{"formula": "LiNbO3 (LN)", "sg": "Pna21, #33", "xc": "PBEsol", "energy relative to the Pm-3m structure [meV/atom]": -138.2}